DFT results

- Na3NpI7 (space group Cm): HSE06 computed monolayer bandgap E_g 1.96 eV